Simulation summary

Within r2SCAN meta-GGA, an O atom (bonded to 1 Ga and 3 Zn; 3.91 Å from the defect) at interstitial H (charge +1; as a hydroxyl; nearest metals Zn at 2.3 Å, Ga at 2.4 Å, Zn at 2.5 Å, Ga at 2.7 Å and Ga at 3.2 Å) in amorphous Ga-Zn oxide (Ga:Zn = 2:1) (remark: not checked against measurements; a learned potential made the glass; includes a lasting rearrangement of the glass; without the cell's charged background, about 0.2 eV higher per unit of positive charge; with the core hole its sign may differ) is found to have an O 1s XPS binding energy shift (initial-state approximation) referenced to the mean of all O sites in the defect-free film of 0.89 eV and an initial-state chemical shift of the O 1s XPS binding energy from the same atom's defect-free value of 0.16 eV.

A Ga atom (with a share of the trapped electrons; neighbours O at 1.86, 1.90 and 1.98 Å; nearest metal Ga at 2.48 Å; 3.52 Å from the defect) at interstitial H (charge -1; as a hydroxyl; nearest metals Ga at 2.4 Å, Ga at 2.5 Å, In at 2.6 Å, Ga at 3.0 Å and Ga at 3.1 Å) in amorphous In-Ga mixed oxide with a molar In-to-Ga ratio of 1:5 was studied in r2SCAN meta-GGA (remark: such values missed their lab check; a learned potential made the glass; metals trap two of the electrons, and in HSE06 such forms are almost never as stable as charge +1), where its ⁷¹Ga quadrupolar coupling constant C_Q equals 25.1 MHz and its quadrupolar asymmetry parameter ηQ equals 0.76.

The band of the antisymmetric Hf-O stretch of O bonded to C and Hf (mixed with the O-C stretch of CH3 bonded to O; one mode per cell) at the reacting site after the step Si-H* + Hf(OMe)4 → Si-Hf(OMe)3* + MeOH on H-terminated Si(100)-(2×1) (one H per dimer atom) (1.2 nm² surface cell) was studied in DFT (PBEsol) (remark: not checked against measurements; the product may have lower forms; rough, from few k-points), where its sum of the two in-plane components of the infrared intensity per cell equals 95 km/mol.

Within TASK on r²SCAN geometries, SiGe:Be (F-43m, N_Be = 3.7×10²⁰ cm⁻³, 1.56% of Ge sites) (non-SOC calculation, ordered alloy host at its undoped r2SCAN lattice constants, periodic neutral impurity array) (remark: the same calculation in HSE06 missed its lab check) is found to have a calculated Eg(doped) − Eg(undoped), taken between host-like band edges of -0.080 eV.

Within transition-state theory on ωB97M-V//r²SCAN+rVV10, the reaction C3H8(g) → CH(CH3)2* + H* (dissociative adsorption; CH(CH3)2 goes to the Ga atom and H to the N atom) at two top atoms that face each other across a trough (bare Ga and bare N) on clean GaN(10-10) (1.32 nm² cell) (remark: r2SCAN+rVV10 missed its lab check on barriers) is found to have a log₁₀ of the rate of crossing the barrier from the gas, per free site, in s⁻¹, at p = 1 Torr and T = 700 °C of -0.5, a log₁₀ of the rate of crossing the barrier from the gas, per free site, in s⁻¹, at p = 1 Torr and T = 900 °C of 0.0, a log₁₀ of the rate of crossing the barrier from the gas, per free site, in s⁻¹, at p = 1 Torr and T = 1100 °C of 0.3, a log10 of the rate coefficient in s⁻¹ for crossing the barrier out of the adsorbed state at 700 °C of 7.7, a log10 of the rate coefficient in s⁻¹ for crossing the barrier out of the adsorbed state at 900 °C of 8.4 and a log10 of the rate coefficient in s⁻¹ for crossing the barrier out of the adsorbed state at 1100 °C of 9.0.

aqueous-phase B–O hydrolysis of the borosilicate glass model B(OH)₂–OSi(OH)₃ with H₃O⁺ as the acid (6 added explicit waters, c(etchant) = 1 mol/L, along the associative path) was studied in PBE0-D3(BJ)/SMD//B3LYP-D4 (remark: this method missed its lab check; probably too high, as the hydronium must stay beside the bond), where its G(reactant complex) − G(separated reactants) at 25 °C equals 6.8 kJ/mol, its free energy of the B–O bond-forming transition state TS1 relative to the isolated reactants at 25 °C equals 50.6 kJ/mol, its relative free energy ΔG of the adduct IM1 at 25 °C (separated reactants taken as zero) equals 37.0 kJ/mol, its G(INT2, adduct) − G(separated reactants) at 25 °C equals 51.3 kJ/mol and its ΔGPC relative to isolated reactants (T = 25 °C) equals 18.7 kJ/mol.

A nearest-neighbor Al_Si–v_O pair in HfSiO₄ in I4₁/amd, no. 141 (charge 0, spin 1/2, about Cs symmetry, nucleus: Hf with 8 O at 2.11 to 2.28 Å, 3.63 Å from the atom with the most spin) was studied in PBEsol on HSE06 geometries (remark: the isotropic part lacks core polarization), where its A_iso(¹⁷⁷Hf) equals 25.6 MHz and its dipolar ¹⁷⁷Hf hyperfine coupling constant T (A∥ = a_iso + 2T) equals 1.57 MHz.

Within rev-vdW-DF2//r²SCAN+rVV10, the etch step (*C)2(*CF)CF + HF(g) → (*C)(*CF)CF2 + *CH (HF breaking the C-C back bond) on diamond(100)-(2×1), with one F on each dimer atom (1.01 nm² cell) (remark: r2SCAN+rVV10 missed its lab check on barriers) is found to have an activation barrier relative to the adsorbed reactants of 6.78 eV, a TS energy relative to isolated reactants of 6.71 eV, a reverse activation barrier of 2.02 eV and an effective activation energy Ea,eff (greatest rise from any state to any later state) of 6.78 eV.